{"compound": "Cs2Mg2PSb", "space_group": "P4mm, #99", "method": "PBEsol", "bulk modulus K [GPa]": 21}